First-principles data

| compound | symmetry | method | remark | highest zone-center phonon frequency [cm⁻¹] |
|---|---|---|---|---|
| Zr<sub>2</sub>NP | R-3m | PET-OMat-S (machine-learned potential) | without LO-TO splitting | 437 |